Q: What does SOGGA give for Ga1 Na1 Se2 [I-42d]?
A: The relative permittivity ε_r (electronic contribution, averaged over directions) is 5.716 and the directionally averaged long-wavelength refractive index is 2.391.

Q: What does DFT (PBEsol) give for Bi3 Cu1 O6 [P2/m] (remark: doubtful)?
A: The relative permittivity ε_r (electronic contribution, averaged over directions) is 10.36 and the directionally averaged long-wavelength refractive index is 3.218.

Q: What does DFT (PBEsol) give for CdZnSi2As4 [I-4] (remark: doubtful)?
A: The relative permittivity ε_r (electronic contribution, averaged over directions) is 13.57 and the directionally averaged long-wavelength refractive index is 3.684.

Task: estimate the DFT (PBEsol) result for Ge1 O8 Si2 Sn1 [Pm].
Answer: relative permittivity ε_r (electronic contribution, averaged over directions) 4.002 and directionally averaged long-wavelength refractive index 2.001